1. BaNiO2 [Cmcm]: HSE06 hybrid DFT calculated max. energy gap near E<sub>F</sub> 2.771 eV, calculated E<sub>gap</sub> (HOMO-LUMO) 2.771 eV
2. V4SO7 [Imm2], close pair: OFR2 (remark: doubtful: it includes the strain energy of another functional's geometry) defect–defect interaction energy (negative if attractive) -0.062 eV
3. Au<sub>8</sub>Sn<sub>2</sub>SiGeSb<sub>4</sub> [C2/m]: optB88-vdW (remark: doubtful: it includes the strain energy of another functional's geometry) mixing enthalpy with respect to Imma Au<sub>4</sub>SnGeSb<sub>2</sub> and Imma Au<sub>4</sub>SnSiSb<sub>2</sub> -0.012 meV/atom
4. YPd<sub>3</sub>Au<sub>4</sub> (100) [Immm], 9.9 Å film: PET-OMAD-S (machine-learned potential) surface energy σ 1.49 J m⁻²
5. Bi<sub>2</sub>Sb<sub>4</sub>S<sub>4</sub>Te<sub>5</sub> [Cm], sheet, 1 layer: r²SCAN+D3(BJ) ΔH<sub>f</sub> -0.20 eV atom⁻¹
6. MgScZnIn [F-43m], (110) surface, 21.6 Å film: PET-OMat-S (machine-learned potential) surface energy σ 0.71 J m⁻²
7. MgPb<sub>2</sub>SSe<sub>2</sub> [Imm2]: r2SCAN meta-GGA calculated minimum direct band gap 1.465 eV
8. SrRu2IrGa4 [R-3m], neutral Sr interstitial, 32-atom cell, from the pure elements: r2SCAN meta-GGA formation energy 3.68 eV
9. NaO3 [Imm2], (010) surface, 16.2 Å film: HSE06 hybrid DFT calculated E<sub>g</sub> 0.00 eV
10. SrPd<sub>2</sub>Ga [P6<sub>3</sub>/mmc]: DFT (PBEsol) (remark: without LO-TO splitting) highest optical phonon frequency at Γ 207 cm-1
11. CaBi<sub>2</sub>S<sub>4</sub>, neutral Bi vacancy in a sheet, 28-atom cell: DFT (PBEsol) (remark: doubtful) ionization potential 5.75 eV
12. CdZn<sub>4</sub>SeTe<sub>4</sub> [R3m]: r2SCAN meta-GGA average volume per atom 28.6 Å³ per atom
13. NbMoCo<sub>4</sub> (10-10) [P-3m1], 8.1 Å film: DFT (PBEsol) average nearest-neighbor distance 2.380 angstrom, z<sub>max</sub> − z<sub>min</sub> of the slab's atomic positions 6.863 angstrom, shortest interatomic contact 2.212 angstrom
14. silver fluoride (10-10) [P6<sub>3</sub>/mmc], 13.2 Å film: HSE06 hybrid DFT ionization potential 6.17 eV
15. TiRuAgAl (100) [I-4m2], 7.5 Å film: r²SCAN+rVV10 surface energy σ 1.88 J m⁻²
16. V4AuCuC2 [P-6m2]: r²SCAN+SOC average DOS within approximately ±0.4 eV of the Fermi level 0.647 states/eV per atom
17. Mg<sub>3</sub>Sc<sub>4</sub>Ru [P4/mmm], neutral H interstitial defect, 32-atom cell: BEEF-vdW average DOS within approximately ±0.4 eV of the Fermi level 0.840 states/eV per atom
18. AgCd<sub>2</sub>AlO<sub>4</sub> [I-42m], Cd-site Zn, 1 in 8: HISS+SOC calculated max. energy gap near E<sub>F</sub> 2.244 eV, calculated E<sub>gap</sub> (HOMO-LUMO) 2.244 eV
19. Ta12SbAs17P6 [Cm]: r2SCAN meta-GGA average DOS within approximately ±0.4 eV of the Fermi level 0.128 states/eV per atom
20. MnPt3 [P63/mmc], (0001) surface, 11.2 Å film: r2SCAN meta-GGA average DOS within approximately ±0.2 eV of the Fermi level 0.861 states/eV per atom, largest on-site spin moment 4.211 μ_B
21. TaSnSSe<sub>3</sub> [P3m1], neutral Sn on the Ta site, 24-atom cell: r²SCAN+D3(BJ) average DOS within approximately ±0.4 eV of the Fermi level 0.213 states/eV per atom
22. Ti<sub>4</sub>TaN<sub>4</sub> (100) [I4/m], 10.0 Å film: r2SCAN meta-GGA average DOS within approximately ±0.2 eV of the Fermi level 0.492 states/eV per atom
23. Y<sub>2</sub>TiInN [P4/mmm], Ti-site vanadium, 25% V: HSEsol total magnetization of the cell 8.553 μ_B, largest on-site spin moment 2.176 μ_B
24. Zr<sub>4</sub>TiN<sub>5</sub> [I4/m], neutral interstitial N, 30-atom cell, from the pure elements: r²SCAN+SOC (remark: doubtful: it includes the strain energy of another functional's geometry) formation energy 2.45 eV
25. BaLaZnNbO<sub>6</sub> [P1], neutral O vacancy (site 1 of 6), 40-atom cell: HSE06 hybrid DFT maximum change in position of a host atom 0.699 angstrom
26. BaMg<sub>2</sub>Bi<sub>2</sub> (101) [I4/mmm], 17.6 Å film: HISS (remark: doubtful: it includes the strain energy of another functional's geometry) surface energy σ 0.50 J m⁻²
27. Mn<sub>2</sub>PAs [Pmn2<sub>1</sub>], neutral P on the Mn site (site 2 of 2), 32-atom cell: DFT (PBEsol) mean outward NN displacement Δr around the defect 0.035 angstrom, maximum change in position of a host atom 0.417 angstrom
28. Ca<sub>2</sub>Ag (110) [Pnma], 7.1 Å film: DFT-LDA calculated E<sub>g</sub> 0.00 eV
29. GaAl4As4Sb [F222], B substituting for Al (next to 2 As and 2 Sb), 1 in 12: HSE06 hybrid DFT unit-cell edge length a 4.042 angstrom, c-axis lattice parameter 28.55 angstrom, ⟨d⟩ from the doped site to its 4 NNs 2.231 angstrom, change in average atomic volume -3.125 %
30. Ni7Cu3 [C2/m], (110) surface, 10.1 Å film: HSEsol magnetization M 0.59 Bohr magnetons per atom
31. In<sub>3</sub>GaAl<sub>2</sub>AsSb<sub>5</sub> [P1]: MACE-MPA-0 (machine-learned potential) arithmetic mean of the Voigt and Reuss shear moduli 21.31 GPa, E<sub>Hill</sub> 55.44 GPa, largest normal-mode wavenumber at the simulation cell's Brillouin-zone center 305.9 cm-1, mixing enthalpy with respect to C2 Ga<sub>4</sub>Al<sub>2</sub>AsSb<sub>5</sub> and C2 In<sub>4</sub>Al<sub>2</sub>AsSb<sub>5</sub> -0.006 meV/atom, Poisson's ratio (Hill) 0.301, estimated Vickers hardness (empirical correlation) 3.218 GPa
32. Mg<sub>2</sub>Ta<sub>2</sub>O<sub>7</sub> [P-1]: MACE-MPA-0 (machine-learned potential) ΔH<sub>f</sub> -3.02 eV atom⁻¹